Simulation summary

PBE predicts that Cu2Mn3O8 in C2/m has a formation energy of -1.32 eV per atom.

r2SCAN+rVV10 predicts that CsPdPS4 in I4/mcm has a formation energy of -0.74 eV per atom.

r2SCAN gives GdLuO2Se in Cmce a formation energy of -3.29 eV per atom.

r2SCAN gives Li4ZnFe3O8 in R-3m a formation energy of -1.81 eV per atom.

r2SCAN gives Ti5Ni4In in P4/m a formation energy of -0.36 eV per atom.

r2SCAN+rVV10 predicts that PbTa2O5F2 in Fmm2 has a formation energy of -2.90 eV per atom.

r2SCAN+rVV10 gives BaHgSiTe4 in I-4 a formation energy of -0.71 eV per atom.

r2SCAN gives Fe5CoP3 in Ama2 a formation energy of -0.35 eV per atom.

r2SCAN+rVV10 predicts that RhPSe in P2_13 has a formation energy of -0.75 eV per atom.

HSEsol predicts that Cs2AgBiBr6 in C2 has a formation energy of -1.22 eV per atom.

r2SCAN gives Rb3Au2Cl in P-3m1 a formation energy of -0.92 eV per atom.

r2SCAN gives CdTa2O6 in Cmc21 a formation energy of -2.73 eV per atom.

PBE gives CaAuSn in Imm2 a formation energy of -0.73 eV per atom.

r2SCAN+rVV10 predicts that MnBeAs in P4/nmm has a formation energy of -0.07 eV per atom.

r2SCAN+rVV10 predicts that IrO(OH) in Pmn2_1 has a formation energy of -0.85 eV per atom.

r2SCAN+rVV10 gives PbMnI4 in P2/m a formation energy of -0.75 eV per atom.